Compound, System, Theory, Remark, Vacuum work function [eV]
ReMoSe4, sheet, DFT-PBE, -, 4.31
Sn2TeSSe2, "two-dimensional crystal, +0.75% in-plane biaxial strain", DFT-PBE, doubtful, 5.16
VSn2Se6, "two-dimensional crystal, +1.5% in-plane biaxial strain", DFT-PBE, -, 5.69
TiSe2, "two-dimensional crystal, +1.2% in-plane biaxial strain", DFT-r2SCAN, -, 5.44